DFT results

Calculations on the etch step (*O)3Si(CH3) + HF(g) + HF(g) → (*O)2SiF(CH3) + *OH + HF(g) (HF breaking the Si-O back bond, with a second HF as the proton's relay) on amorphous SiO2 with 4.1 Si-CH3 per nm² (at the Si that starts bonded to O at 1.62, O at 1.64, O at 1.67 and C at 1.85 Å, whose 1.62 Å bond breaks, 1.45 nm² cell) with r2SCAN+rVV10 (remark: this method missed its lab check on barriers; may include the release of crowding strain; one patch of a glass that a learned potential made; one site of one small amorphous model) yield an activation barrier (from the adsorbed state) of 0.74 eV, a transition-state energy (relative to the separated reactants) of -0.21 eV and a reverse barrier (from the adsorbed products) of 0.39 eV.